Simulation summary

## TmZnSn₂ (P4/nmm), compare: mixture
LDA against the same mixture relaxed again results
formation energy with respect to competing phases (LDA): -23 meV per atom

## YNiGe₃ (Cmmm), compare: mixture
LDA against the same mixture relaxed again results
formation energy with respect to competing phases (LDA): -36 meV per atom

## MgNb2O6 (Pbcn), compare: mixture
LDA against the same mixture relaxed again results
formation energy with respect to competing phases (LDA): -51 meV per atom

## CaHgO₂ (R3̄m), compare: mixture
LDA against the same mixture relaxed again results
formation energy with respect to competing phases (LDA): -95 meV per atom